DFT results

Hf2Zr4Pb3C4 in No. 187 by r²SCAN → mass per unit volume 10.04 g/cm^3, energy of cohesion 6.52 eV atom⁻¹, DOS(EF) 0.243 per eV per atom
TlBa22BiTh8S56 in No. 8 by r2SCAN+rVV10 → mass per unit volume 4.75 g/cm^3, energy of cohesion 5.06 eV atom⁻¹
WMoS4 in No. 187 by r²SCAN → mass per unit volume 5.93 g/cm^3, E_hull (compound itself excluded from the hull) 0 meV atom⁻¹, energy of cohesion 5.16 eV atom⁻¹
Lu2GeO5 in No. 15 by r²SCAN → mass per unit volume 7.73 g/cm^3, E_hull (compound itself excluded from the hull) 19 meV atom⁻¹, energy of cohesion 6.48 eV atom⁻¹